Compound; Symmetry; Theory; Computed E_g^dir [eV]
hexagonal GST-147; P-3m1; hybrid DFT (HSE06); 0.555